First-principles data

At the r2SCAN meta-GGA level, Li replacing Zn in CsCl-type YbZn (1 out of 16) shows an energy of substitution of 0.8 eV.
According to MACE-MPA-0 (machine-learned potential), monoclinic B2TiV in No. 6 has an alloy formation enthalpy from the Cmcm parent compounds VB and TiB of -24.88 meV per atom.
At the MS-B86bl level, a (101)-oriented tetragonal RhV surface in No. 123 (thickness t = 6.5 Å) shows an electronic DOS in a window of about ±0.2 eV centered on the Fermi energy of 1.138 states/eV per atom.
According to r2SCAN meta-GGA, Pd replacing Ag (next to 8 Ca) in monoclinic Ag5Ca6Ir in No. 12 (1 out of 15) has an energy of substitution of -0.8 eV.
At the r2SCAN meta-GGA level, orthorhombic BCU in No. 63 shows an electronic DOS in a window of about ±0.4 eV centered on the Fermi energy of 1.136 states/eV per atom.
According to PET-OMat-S (machine-learned potential), orthorhombic Ni2Sc2Si in No. 71 has a softest optical mode frequency at q = 0 (negative if unstable) of 132.2 cm-1.
According to PBE0, a neutral B vacancy (site 1 of 3) in Ga2Al2B3P7 in Cm (42-atom cell) (remark: doubtful: the moment doesn't fit the electron count, so bands are partly filled on this k-mesh) has a computed HOMO-LUMO gap of 0.000 eV, a M_tot per cell of 1.5 μB and a max. atomic spin moment m_s of 0.230 μB.
At the HISS level, a (010)-oriented orthorhombic AgLa2Mg4Pt surface in No. 38 (thickness t = 4.4 Å) shows an electronic DOS in a window of about ±0.2 eV centered on the Fermi energy of 0.611 states/eV per atom.